transition-state theory with Eckart tunneling on ωB97M-V//ωB97X-D3(BJ) predicts that the gas-phase ligand exchange TaF5 + Si2H6 → TaHF4 + SiH3SiH2F (remark: not checked against measurements) has a log10 of the rate constant in cm³ molecule⁻¹ s⁻¹ (100 °C, high-pressure limit) of -23.6, a log10 of the rate constant in cm³ molecule⁻¹ s⁻¹ (200 °C, high-pressure limit) of -21.6, a log10 of the rate constant in cm³ molecule⁻¹ s⁻¹ (300 °C, high-pressure limit) of -20.2 and a log10 of the rate constant in cm³ molecule⁻¹ s⁻¹ (400 °C, high-pressure limit) of -19.3. r²SCAN+rVV10 predicts that the band of the Si-O stretch of OH bonded to Si (mixed with the bend of OH bonded to Si; motion of the slab's own bonds; the lower in wavenumber of 2 such; one mode per cell) at the reacting site after the step O-H* + MoOCl4 → O-MoOCl3* + HCl on alpha-cristobalite SiO<sub>2</sub> (101) surface carrying 4.9 × 10¹⁴ single silanols/cm² (1.6 nm² supercell) (remark: the product may have lower forms; less sure, as it couples to atoms that were held) has a share of the named motion in the band of 45 %. ωB97M(2)//PBE0-D3(BJ) predicts that the gas-phase reaction Rh(allyl)(cod) → Rh(cod) + allyl (cod: 1,5-cyclooctadiene) (remark: not checked against measurements; far from the other functionals) has a bond dissociation enthalpy at 298 K of 344.4 kJ/mol. ωB97M-V/SMD//B3LYP-D4 with 12 explicit outer waters and a learned potential's vibrations gives the aqueous conversion of [BiCl(OH)(H2O)4]⁺ (pentagonal pyramidal, singlet) to [BiCl(OH)(H2O)3]⁺ (square pyramidal, singlet) (atom balance closed with H2O(liq)) (remark: not checked against measurements; unsure by about 10 kJ/mol) a standard Gibbs energy change at 25 °C of 7.0 kJ/mol. PBEsol (partly with r²SCAN force constants) + T-matrix and Boltzmann transport predicts that Ag on C's site in 4H-SiC (space group P63mc) (4H polytype, hexagonal (h) C site, charge +3, no free-carrier scattering, averaged over directions) (remark: the same calculation in r2SCAN missed its lab check on dopants that give free carriers; the defect's scattering is probably a little low; from a small supercell, whose images affect the defect strongly) has a threshold defect concentration (lowering the lattice thermal conductivity at 300 K by 10%) of 2.6e+18 cm⁻³ and a threshold defect concentration (lowering the lattice thermal conductivity at 300 K by 50%) of 4.4e+19 cm⁻³. HSE06 predicts that a boron–chromium defect pair (B<sub>Si</sub>–Cr<sub>i</sub>) in diamond cubic Si (charge +1, spin 2, about Cs symmetry, nucleus: Si with 4 Si at 2.36 to 2.42 Å and 1 Cr at 2.82 Å, 2.82 Å from the atom with the most spin, mean of 2 alike) (remark: the isotropic part lacks core polarization) has a principal ²⁹Si hyperfine value (smallest in size) of -1.29 MHz, a principal ²⁹Si hyperfine value (middle in size) of -2.06 MHz and a principal ²⁹Si hyperfine value (largest in size) of -6.40 MHz. PBEsol gives a perovskite superlattice with SrTiO<sub>3</sub> and CaZrO<sub>3</sub> layered parallel to the (111) plane (1 and 1 cation planes in turn, stress-free, space group Pc, pseudocubic axes a ≤ b ≤ c, single domain at 0 K and fixed strain) (remark: the same calculation in r2SCAN+rVV10 missed its lab check; the cell is polar, so this may be a frozen ferroelectric's response; omits the quantum motion that keeps real SrTiO3 non-polar) a mean static permittivity of 65.8, a static permittivity normal to the layers of 64.2, a static permittivity along a of 72.3, a static permittivity along b of 62.6 and a static permittivity along c of 62.6. HSE06 predicts that Lu<sub>2</sub>Au<sub>2</sub>In (space group P4/mbm) (after r2SCAN structural relaxation) has a product ρλ of resistivity and mean free path (constant mean free path, along a) of 28.3 ×10⁻¹⁶ Ω m², a product ρλ of resistivity and mean free path (constant mean free path, along c) of 8.84 ×10⁻¹⁶ Ω m² and a product ρλ of resistivity and mean free path (constant mean free path, from the conductivity's mean over directions) of 16.3 ×10⁻¹⁶ Ω m². optB88-vdW//r²SCAN+rVV10 predicts that the reaction [C6H13S]* + Mo(CO)6 → [C6H13S]Mo(CO)5* + CO at a full inhibitor layer of hexanethiol (bound by HexSH + OH* → C6H13S* + H2O; 4.5 per nm²) on a-Al<sub>2</sub>O<sub>3</sub> with an OH site density of 7.2 sites/nm² (1.11 nm² surface unit cell) (remark: not checked against measurements; one patch of a glass that a learned potential made; the slab has a lower form) has a reaction energy (from the separated reactants to the adsorbed products) of 1.10 eV and a reaction energy (from the separated reactants to the separated products) of 1.11 eV. RPBE//rev-vdW-DF2 gives CO<sub>2</sub> on Mo(110) with 10.7 preadsorbed CO per nm² (1.12 nm² surface supercell) (remark: the same calculation in rev-vdW-DF2 missed its lab check on clean surfaces) an adsorption energy (negative if bound) of 0.05 eV. scalar-relativistic MP2 gives a two-atom system of uncharged Ga and W in free space (lowest electronic state found, relative to the separated-atom limit) (remark: not checked against measurements; lacks spin-orbit coupling, which matters here) an interaction energy (1 Å apart) of 168.3 eV, an interaction energy (1.1 Å apart) of 105.9 eV, an interaction energy (1.2 Å apart) of 67.35 eV, an interaction energy (1.3 Å apart) of 42.98 eV, an interaction energy (1.4 Å apart) of 27.44 eV and an interaction energy (1.5 Å apart) of 17.28 eV. PBEsol on HSE06 geometries gives a carbon–vacancy defect pair (C<sub>O</sub>–V<sub>O</sub>) in cubic In<sub>2</sub>O<sub>3</sub> (charge +1, spin 1/2, about C1 symmetry, nucleus: In with 5 O at 2.18 to 2.26 Å and 1 C at 2.21 Å, 2.21 Å from the atom with the most spin) (remark: this charge is never the stable one; the isotropic part lacks core polarization) an isotropic ¹¹⁵In hyperfine coupling a of -55.6 MHz and an axial ¹¹⁵In hyperfine coupling b (A∥ = a + 2b) of 7.90 MHz. r²SCAN on r²SCAN+rVV10 geometries predicts that a Mo atom (in ClMoO2; bonded to 2 O and Cl, and to 2 O of the surface) of reacted MoO2Cl2 (split into ClMoO2 (on Hf and O) and Cl (on Hf)) on clean monoclinic HfO<sub>2</sub>(001) slab (areal coverage of 0.95 per square nanometer) (remark: the surface is metastable, as it has a lower form; other products may be lower) has a Bader charge of Mo (ground state) of 2.71 e. ωB97M-V//ωB97X-D3(BJ) predicts that gaseous Ti(C5Me5) (name: (pentamethylcyclopentadienyl)titanium) (remark: a ground state's spin is unsure) has a Ti 4s share of the orbital emptied by vertical ionization of 80 %, a Ti 3d share of the orbital emptied by vertical ionization of 5 %, a share of the orbital emptied by vertical ionization that lies outside the free atoms' occupied shells of 10 % and a root-mean-square radius of the orbital emptied by vertical ionization of 2.0 Å. r²SCAN+rVV10//rev-vdW-DF2 gives Ti(C<sub>2</sub>H<sub>4</sub>)F<sub>3</sub>(a) → TiF<sub>3</sub>(a) + C<sub>2</sub>H<sub>4</sub>(a) at the Al-terminated Al<sub>3</sub>Ti(110) surface (remark: this method puts whole depositions too far uphill; may include the slab's own magnetism) a reaction energy (each species adsorbed separately) of 0.70 eV. PBEsol on HSE06 geometries gives a hydrogen–hydrogen defect pair (H<sub>i</sub>–H<sub>i</sub>) in hexagonal La<sub>2</sub>O<sub>3</sub> (space group P-3m1) (charge -1, spin 1/2, about C2 symmetry, nucleus: O with 4 La at 2.35 to 2.47 Å and 1 H at 2.46 Å, 2.46 Å from the atom with the most spin, mean of 2 alike) (remark: this charge is never the stable one) an isotropic ¹⁷O hyperfine coupling a of -8.48 MHz, an axial ¹⁷O hyperfine coupling b (A∥ = a + 2b) of -10.5 MHz, a quadrupole coupling eQVzz/h of ¹⁷O of 0.48 MHz and a net spin on the atom (in its Voronoi cell) of 0.065 electrons. B2GP-PLYP-D3(BJ)//ωB97X-D3(BJ) gives the gas-phase dissociative electron attachment e⁻ + IrCp(PMe3) → IrCp⁻ + PMe3 (remark: not checked against measurements) a thermochemical threshold energy at 0 K of 2.00 eV. r²SCAN+rVV10 predicts that a single Cu atom on free-standing graphene with an O-doped divacancy (4 rim C atoms replaced by O) (relaxed adsorbed position, 70 atoms per periodic cell of the sheet) has a work function (on the atom's side) of 3.93 eV. RPBE//r²SCAN+rVV10 predicts that the reaction Ti* + F* + Hacac(g) → Ti(acac)* + HF(g) at a top Ti atom (originally bonded to 4 O and 2 F) on fluorinated anatase TiO<sub>2</sub>(101) at 10.3 F/nm² (surface unit cell of 1.16 nm²) (remark: not checked against measurements) has a reaction energy of the ligand's uptake of 0.82 eV. ωB97X-D3(BJ) predicts that gaseous GaCl3(OH2)⁻ (doublet, in loosely held pieces, anion of: aquatrichlorogallium) has a shortest Ga-Cl distance of 2.239 Å and a Ga-O distance of 4.081 Å. r²SCAN+rVV10 gives an F atom (bonded to C; one of 3 alike) of intact adsorbed CF3COOH on pristine Ir(111) (areal coverage of 0.98 per square nanometer) a bond length F-C of 1.34 Å and a height above the adsorbate-free surface's top heavy atom of 3.2 Å. vdW-DF2 predicts that CO adsorbed on θ-TaN(0001), with a full layer of NH in the places of the next N (coverage 1.12 per nm², intact) (remark: not checked against measurements; an idealized termination; a bond of the surface opens) has an adsorption energy (negative if bound) of -0.17 eV. PBEsol gives an N vacancy in a stack of amorphous HfO<sub>2</sub> sandwiched between TiN(001) electrodes, with an excess of 5.2 O per nm² (electrode site coordinated to 6 Ti, 4.3 Å in from interface 1, density per area 8.6×10¹³ cm⁻²) (remark: one site in one model; includes another atom's leaving its site; includes a wider rearrangement of the stack; not checked against measurements) a formation energy at the electrode's Fermi level (against N2 molecules) of 2.24 eV. LAK + Boltzmann transport with a constant mean free path predicts that CaPt<sub>2</sub>Ge<sub>2</sub> (space group P4/nmm) (after r2SCAN structural relaxation) (remark: the same calculation in r2SCAN missed its lab check; the mean Hall coefficient's sign depends on the scattering that is assumed; so anisotropic that a polycrystal's value can lie far from the mean) has an ordinary weak-field Hall coefficient at 295 K (negative if electron-like) (field along a) of 0.801 ×10⁻¹⁰ m³/C, an ordinary weak-field Hall coefficient at 295 K (negative if electron-like) (field along c) of 0.426 ×10⁻¹⁰ m³/C and an ordinary weak-field Hall coefficient at 295 K (negative if electron-like) (averaged over directions) of 0.676 ×10⁻¹⁰ m³/C.